Boltzmann equation in PET-MAD, on a structure that the potential relaxed and DFT didn't predicts that Sc₂Hf₄Zr₄Co₉CuBi₁₀ (P4̄) (temperature: 300) has a relative contribution of four-phonon processes to the scattering of heat-carrying modes at 300 K, from the Boltzmann transport equation with a machine-learned potential of 4.3 %, a phonon mean-free-path at a normalised accumulated thermal conductivity of 0.5 at 300 K (Peierls–Boltzmann equation, ML interatomic potential) of 59.1 nm, a phonon thermal conductivity along a at 300 K from the BTE with MLIP force constants of 6.18 W/(m·K), a BTE-calculated LTC along the b axis at 300 K using a machine-learning force field (MLFF) of 6.18 W/(m·K) and a c-axis κ_lat at 300 K from Boltzmann transport with a machine-learned force field of 8.67 W/(m·K).
Boltzmann equation in PET-MAD, on a structure that the potential relaxed and DFT didn't predicts that BiIr3S6 (P-31c) (temperature: 300) has a relative contribution of four-phonon processes to the scattering of heat-carrying modes at 300 K, from the Boltzmann transport equation with a machine-learned potential of 6.3 %, a phonon mean-free-path at a normalised accumulated thermal conductivity of 0.5 at 300 K (Peierls–Boltzmann equation, ML interatomic potential) of 23.9 nm, a phonon thermal conductivity along a at 300 K from the BTE with MLIP force constants of 7.04 W/(m·K), a BTE-calculated LTC along the b axis at 300 K using a machine-learning force field (MLFF) of 7.04 W/(m·K) and a c-axis κ_lat at 300 K from Boltzmann transport with a machine-learned force field of 1.66 W/(m·K).
Boltzmann equation in PET-MAD, on a structure that the potential relaxed and DFT didn't predicts that Mg₃Co₄Pt₃Au₁₃Rh₃O₂₆ (R3) (temperature: 300, grain: 50) has a relative contribution of four-phonon processes to the scattering of heat-carrying modes at 300 K, from the Boltzmann transport equation with a machine-learned potential of 7.8 %, a phonon mean-free-path at a normalised accumulated thermal conductivity of 0.5 at 300 K (Peierls–Boltzmann equation, ML interatomic potential) of 137.9 nm, a phonon thermal conductivity along a at 300 K from the BTE with MLIP force constants of 11.85 W/(m·K), a BTE-calculated LTC along the b axis at 300 K using a machine-learning force field (MLFF) of 11.85 W/(m·K), a c-axis κ_lat at 300 K from Boltzmann transport with a machine-learned force field of 19.39 W/(m·K) and a mean LTC in 50 nm grains at 300 K from Boltzmann transport calculations using a machine-learned force field of 4.93 W/(m·K).
Boltzmann equation in PET-MAD, on a structure that the potential relaxed and DFT didn't gives CuBe30AlSe32 (P-43m) (temperature: 300) a relative contribution of four-phonon processes to the scattering of heat-carrying modes at 300 K, from the Boltzmann transport equation with a machine-learned potential of 4.4 %, a phonon mean-free-path at a normalised accumulated thermal conductivity of 0.5 at 300 K (Peierls–Boltzmann equation, ML interatomic potential) of 278.9 nm, a phonon thermal conductivity along a at 300 K from the BTE with MLIP force constants of 31.70 W/(m·K), a BTE-calculated LTC along the b axis at 300 K using a machine-learning force field (MLFF) of 31.70 W/(m·K) and a c-axis κ_lat at 300 K from Boltzmann transport with a machine-learned force field of 31.70 W/(m·K).
Boltzmann equation in PET-MAD, on a structure that the potential relaxed and DFT didn't predicts that Li₄MoO₅ (P2₁/c) (temperature: 300) has a relative contribution of four-phonon processes to the scattering of heat-carrying modes at 300 K, from the Boltzmann transport equation with a machine-learned potential of 13.2 %, a phonon mean-free-path at a normalised accumulated thermal conductivity of 0.5 at 300 K (Peierls–Boltzmann equation, ML interatomic potential) of 13.6 nm, a phonon thermal conductivity along a at 300 K from the BTE with MLIP force constants of 2.02 W/(m·K), a BTE-calculated LTC along the b axis at 300 K using a machine-learning force field (MLFF) of 3.01 W/(m·K) and a c-axis κ_lat at 300 K from Boltzmann transport with a machine-learned force field of 2.63 W/(m·K).
Boltzmann equation in PET-MAD, on a structure that the potential relaxed and DFT didn't gives Ba₂WO₅ (Pnma) (temperature: 300) a relative contribution of four-phonon processes to the scattering of heat-carrying modes at 300 K, from the Boltzmann transport equation with a machine-learned potential of 7.0 %, a phonon mean-free-path at a normalised accumulated thermal conductivity of 0.5 at 300 K (Peierls–Boltzmann equation, ML interatomic potential) of 6.1 nm, a phonon thermal conductivity along a at 300 K from the BTE with MLIP force constants of 1.48 W/(m·K), a BTE-calculated LTC along the b axis at 300 K using a machine-learning force field (MLFF) of 2.36 W/(m·K) and a c-axis κ_lat at 300 K from Boltzmann transport with a machine-learned force field of 1.25 W/(m·K).
Boltzmann equation in PET-MAD, on a structure that the potential relaxed and DFT didn't predicts that YZr₆Ni₇In₃Bi₄ (R3) (temperature: 300) has a relative contribution of four-phonon processes to the scattering of heat-carrying modes at 300 K, from the Boltzmann transport equation with a machine-learned potential of 3.2 %, a phonon mean-free-path at a normalised accumulated thermal conductivity of 0.5 at 300 K (Peierls–Boltzmann equation, ML interatomic potential) of 72.7 nm, a phonon thermal conductivity along a at 300 K from the BTE with MLIP force constants of 5.25 W/(m·K), a BTE-calculated LTC along the b axis at 300 K using a machine-learning force field (MLFF) of 5.25 W/(m·K) and a c-axis κ_lat at 300 K from Boltzmann transport with a machine-learned force field of 5.52 W/(m·K).
Boltzmann equation in PET-OMat, on a structure that the potential relaxed and DFT didn't gives Pt₂VO₆ (C2/m) (temperature: 300, grain: 50) a relative contribution of four-phonon processes to the scattering of heat-carrying modes at 300 K, from the Boltzmann transport equation with a machine-learned potential of 2.7 %, a phonon mean-free-path at a normalised accumulated thermal conductivity of 0.5 at 300 K (Peierls–Boltzmann equation, ML interatomic potential) of 144.7 nm, a phonon thermal conductivity along a at 300 K from the BTE with MLIP force constants of 15.93 W/(m·K), a BTE-calculated LTC along the b axis at 300 K using a machine-learning force field (MLFF) of 21.80 W/(m·K), a c-axis κ_lat at 300 K from Boltzmann transport with a machine-learned force field of 11.78 W/(m·K) and a mean LTC in 50 nm grains at 300 K from Boltzmann transport calculations using a machine-learned force field of 5.13 W/(m·K).
Boltzmann equation in PET-MAD, on a structure that the potential relaxed and DFT didn't gives AlSiAsO₅ (C2/c) (temperature: 300) a relative contribution of four-phonon processes to the scattering of heat-carrying modes at 300 K, from the Boltzmann transport equation with a machine-learned potential of 14.1 %, a phonon mean-free-path at a normalised accumulated thermal conductivity of 0.5 at 300 K (Peierls–Boltzmann equation, ML interatomic potential) of 10.6 nm, a phonon thermal conductivity along a at 300 K from the BTE with MLIP force constants of 5.59 W/(m·K), a BTE-calculated LTC along the b axis at 300 K using a machine-learning force field (MLFF) of 7.56 W/(m·K) and a c-axis κ_lat at 300 K from Boltzmann transport with a machine-learned force field of 2.66 W/(m·K).
Boltzmann equation in PET-MAD, on a structure that the potential relaxed and DFT didn't gives LaAl₄Ac₃O₁₂ (R3̄m) (temperature: 300, grain: 20) a relative contribution of four-phonon processes to the scattering of heat-carrying modes at 300 K, from the Boltzmann transport equation with a machine-learned potential of 5.0 %, a phonon mean-free-path at a normalised accumulated thermal conductivity of 0.5 at 300 K (Peierls–Boltzmann equation, ML interatomic potential) of 40.2 nm, a phonon thermal conductivity along a at 300 K from the BTE with MLIP force constants of 11.15 W/(m·K), a BTE-calculated LTC along the b axis at 300 K using a machine-learning force field (MLFF) of 11.15 W/(m·K), a c-axis κ_lat at 300 K from Boltzmann transport with a machine-learned force field of 9.82 W/(m·K) and a mean LTC in 20 nm grains at 300 K from Boltzmann transport calculations using a machine-learned force field of 5.24 W/(m·K).
Boltzmann equation in PET-MAD, on a structure that the potential relaxed and DFT didn't predicts that ReOs2GaGe4 (Pnn2) (temperature: 300) has a relative contribution of four-phonon processes to the scattering of heat-carrying modes at 300 K, from the Boltzmann transport equation with a machine-learned potential of 10.7 %, a phonon mean-free-path at a normalised accumulated thermal conductivity of 0.5 at 300 K (Peierls–Boltzmann equation, ML interatomic potential) of 12.6 nm, a BTE-calculated LTC along the b axis at 300 K using a machine-learning force field (MLFF) of 1.65 W/(m·K) and a c-axis κ_lat at 300 K from Boltzmann transport with a machine-learned force field of 1.25 W/(m·K).
Boltzmann equation in PET-MAD, on a structure that the potential relaxed and DFT didn't predicts that Rb3AgBa4Hf4Nb4O24 (P-43m) (temperature: 300) has a relative contribution of four-phonon processes to the scattering of heat-carrying modes at 300 K, from the Boltzmann transport equation with a machine-learned potential of 9.1 %, a phonon mean-free-path at a normalised accumulated thermal conductivity of 0.5 at 300 K (Peierls–Boltzmann equation, ML interatomic potential) of 5.5 nm, a phonon thermal conductivity along a at 300 K from the BTE with MLIP force constants of 3.46 W/(m·K), a BTE-calculated LTC along the b axis at 300 K using a machine-learning force field (MLFF) of 3.46 W/(m·K) and a c-axis κ_lat at 300 K from Boltzmann transport with a machine-learned force field of 3.46 W/(m·K).
Boltzmann equation in PET-MAD, on a structure that the potential relaxed and DFT didn't predicts that GeSiB31As31 (R3m) (temperature: 300) has a relative contribution of four-phonon processes to the scattering of heat-carrying modes at 300 K, from the Boltzmann transport equation with a machine-learned potential of 15.2 %, a phonon mean-free-path at a normalised accumulated thermal conductivity of 0.5 at 300 K (Peierls–Boltzmann equation, ML interatomic potential) of 523.4 nm, a phonon thermal conductivity along a at 300 K from the BTE with MLIP force constants of 290.14 W/(m·K), a BTE-calculated LTC along the b axis at 300 K using a machine-learning force field (MLFF) of 290.14 W/(m·K) and a c-axis κ_lat at 300 K from Boltzmann transport with a machine-learned force field of 368.06 W/(m·K).